With r²SCAN+rVV10, we obtain for hexagonal ZnPbSSe in P-6m2 a hole mass (harmonic mean over directions) of 0.232 m_e.

Calculations on tetragonal Pd2AuZn3 in P4/mmm (at 10 gigapascals) with HISS (remark: without LO-TO splitting) yield a top optical phonon of 226 cm-1.

Calculations on K2SrTa2O7 in I4/mmm (at 9 GPa) with GGA-PBEsol yield a lowest optical phonon at the zone centre (negative if imaginary) of 69.31 cm⁻¹, a mean electronic relative permittivity of 4.257, a long-wavelength refractive index (mean over directions) of 2.063 and a birefringence (extraordinary less ordinary index) of -0.112.

Calculations on hexagonal In2Bi in P6_3/mmc with TM yield a volume of 27.3 Å³/atom.

With GGA-PBEsol, we obtain for Cs2Ge2O3 in R-3m a hole mass (harmonic mean over directions) of 0.233 m_e, a shear modulus (Hill average) of 21.12 GPa, a Young's modulus (Hill average) of 50.81 GPa, an elastic constant C11 of 102.5 GPa and an elastic constant C12 of 25.85 GPa.

With vdW-DF3-opt1, we obtain for tetragonal Zr5TaSi4 in P4/m a volume of 17.9 Å³/atom.

With SCAN, we obtain for cubic aluminum tantalate in F-43m an energy of formation of -3.13 eV/atom.

Calculations on Ta3NbPd8 in C2/m with GGA-PBEsol yield a volume of 15.3 Å³/atom.

With AM05, we obtain for orthorhombic aluminum niobate in Cmmm a mean electronic relative permittivity of 5.163 and a long-wavelength refractive index (mean over directions) of 2.272.

With r²SCAN, we obtain for ScIn2AlN4 in Amm2 (at 4 GPa) a longest distance from Sc to its first shell of neighbours of 2.093 Å and a change in volume of -2.440 %.

With MS-B86bl, we obtain for cubic CoRh3Si8 in Pm-3m (remark: doubtful) an energy of mixing from CoSi2 and RhSi2 in the Fm-3m structure of -2.557 meV/atom.

Calculations on tetragonal tantalum diantimonide in I4/mmm (at the lattice parameters of HfSb2) with MS1 yield a density of states within about 0.2 eV of the Fermi level of 0.522 states/eV per atom.